Simulation summary

[rev-vdW-DF2//r2SCAN+rVV10] HCl-adsorbed Si(100) (θ = 6.8 HCl/nm², clean starting surface: p(2×2), buckled dimers), removal of one surface atom as SiCl3(g), 1.18 nm² cell (remark: not checked against measurements; a rebuilt layer, which a real surface needn't reach; an upper bound): removal energy at the easiest site found, with any ligands taken from the surface = 3.12 eV
[r2SCAN molecular dynamics] β polymorph of Si3N4 with 6.0 NH2 and 6.0 NH per nm² on its (0001) facet, recoil ejection of NH2 from the surface, kick along the outward normal to the group NH2 as a whole, which has 1 N-Si bond to the surface and whose N lies 0.86 Å below the highest atom, 1.50 nm² cell at 0 K, one trajectory after a recoil of 5.573 eV: net spin moment inside the atomic spheres of the NH2 at 6.61 fs = 0.00 μ_B, net spin moment inside the atomic spheres of the NH2 at 14.99 fs = 0.00 μ_B, net spin moment inside the atomic spheres of the NH2 at 26.63 fs = 0.00 μ_B, net spin moment inside the atomic spheres of the NH2 at 44.63 fs = 0.53 μ_B, net spin moment inside the atomic spheres of the NH2 at 67.13 fs = 0.54 μ_B, net spin moment inside the atomic spheres of the NH2 at 95.63 fs = 0.55 μ_B
[PW6B95-D3(BJ)//ωB97X-D3(BJ)] formation of Ti(N(CH3)2)3(SiH3) and HN(CH3)2 from Ti(N(CH3)2)4 and SiH4 in the gas phase (remark: not checked against measurements): enthalpy of reaction at 298 K = 72.4 kJ/mol
[rev-vdW-DF2] surface-bound TaF2 on silicon-terminated TaSi2(10-12): d(Ta_ads–Si_surf), shortest = 2.60 Å, shortest adsorbate-surface Ta-Ta bond length = 3.27 Å, intra-adsorbate Ta–F bond length = 1.90 Å
[DFT-r2SCAN] wurtzite GaN (P63mc), N on Ga's site, charge +2, atom: Ga with 3 N at 1.88 to 1.91 Å, 3.7 Å from the defect: ground-state partial charge on gallium from Bader analysis = 1.54 e, change in Ga Bader charge relative to the perfect crystal = -0.07 e
[harmonic transition-state theory on r2SCAN+rVV10//rev-vdW-DF2] the reaction CH3NH2* → CH3* + NH2* on Ni/Si-terminated NiSi(111) (remark: the same calculation in rev-vdW-DF2 missed its lab check on barriers): 200 °C forward rate constant, log10(k/s⁻¹) = -1.5, 300 °C forward rate constant, log10(k/s⁻¹) = 1.4, 400 °C forward rate constant, log10(k/s⁻¹) = 3.5, log10 of the backward rate constant in site⁻¹ s⁻¹ at 300 °C and unit coverages = -11.8, base-10 logarithm of the reactive sticking coefficient at 300 °C = -1.2
[LAK on r2SCAN geometries] amorphous phase of In-Ga-Zn-O with 1:4:1 cation stoichiometry, Ga atom (bonded to 4 O; 3.70 Å from the defect) at an O vacancy (charge 0; the missing O was bonded to 3 Ga; nearest metals Ga at 1.5 Å, Ga at 1.7 Å, Ga at 2.3 Å, Ga at 3.1 Å and Zn at 3.1 Å) (remark: such values missed their lab check; a learned potential made the glass; the sign means little, as η is near 1): quadrupole interaction constant C_Q of the ⁷¹Ga nucleus = -27.8 MHz
[B2GP-PLYP-D3(BJ)//ωB97X-D3(BJ)] gas-phase electron-impact dissociative ionization RuI(CO) + e⁻ → CO⁺ + RuI + 2e⁻ (remark: not checked against measurements; a ground state's spin is unsure): thermodynamic threshold (T = 0 K) = 15.97 eV